Computed values

Within LAK, Ag3In3SnSb (space group Pm, no. 6) is found to have a density of states N(E) averaged over approximately E_F ± 0.2 eV of 0.358 states/eV per atom.
Cu3CTe (space group Pmmm, no. 47) was studied in SCAN, where its density of states N(E) averaged over approximately E_F ± 0.2 eV equals 0.661 states/eV per atom.